DFT results

At the r²SCAN level, Pd9Sc2Ti [No. 123] shows a states at the Fermi level per eV per atom of its element (Sc 3d) of 0.37, a states at the Fermi level per eV per atom of its element (Ti 3d) of 0.75 and a states at the Fermi level per eV per atom of its element (Pd 4d) of 0.31.

At the r²SCAN level, Ge3La2Ni4Pt [No. 115] shows a states at the Fermi level per eV per atom of its element (La 5d) of 0.60, a states at the Fermi level per eV per atom of its element (La 4f) of 0.086, a states at the Fermi level per eV per atom of its element (Ni 3d) of 0.75, a states at the Fermi level per eV per atom of its element (Pt 5d) of 0.53, a states at the Fermi level per eV per atom of its element (Ge 4s) of 0.046 and a states at the Fermi level per eV per atom of its element (Ge 4p) of 0.51.

At the r²SCAN level, HfNScZr2 [No. 123] shows a states at the Fermi level per eV per atom of its element (Sc 3d) of 1.28, a states at the Fermi level per eV per atom of its element (Hf 5d) of 0.64, a states at the Fermi level per eV per atom of its element (Zr 4d) of 0.86 and a states at the Fermi level per eV per atom of its element (N 2p) of 0.059.

According to r²SCAN, Ni4PtRh [No. 123] has a states at the Fermi level per eV per atom of its element (Ni 3d) of 1.25, a states at the Fermi level per eV per atom of its element (Rh 4d) of 0.82 and a states at the Fermi level per eV per atom of its element (Pt 5d) of 0.74.

At the r²SCAN level, La2PtRu [No. 123] shows a states at the Fermi level per eV per atom of its element (La 5d) of 0.21, a states at the Fermi level per eV per atom of its element (La 4f) of 0.029, a states at the Fermi level per eV per atom of its element (Ru 4d) of 0.29 and a states at the Fermi level per eV per atom of its element (Pt 5d) of 0.059.

According to r²SCAN, CuTa2V3 [No. 194] has a states at the Fermi level per eV per atom of its element (Ta 5d) of 0.62, a states at the Fermi level per eV per atom of its element (V 3d) of 1.02 and a states at the Fermi level per eV per atom of its element (Cu 3d) of 0.21.

At the r²SCAN level, Co5Fe [No. 65] shows a states at the Fermi level per eV per atom of its element (Fe 3d) of 0.34 and a states at the Fermi level per eV per atom of its element (Co 3d) of 0.70.

According to r²SCAN, Cu3GaNi [No. 63] has a states at the Fermi level per eV per atom of its element (Ni 3d) of 0.61, a states at the Fermi level per eV per atom of its element (Cu 3d) of 0.11, a states at the Fermi level per eV per atom of its element (Ga 4s) of 0.072 and a states at the Fermi level per eV per atom of its element (Ga 4p) of 0.41.